HgCs$_{6}$Cl$_{8}$ in R-3 by r2SCAN+rVV10 => electron effective mass 4.10 electron masses